First-principles data

revPBE run on Hf2ZrTiO8 (Pm) finished: calculated widest band gap in the vicinity of the Fermi level = 3.082 eV, calculated HOMO-LUMO gap = 3.082 eV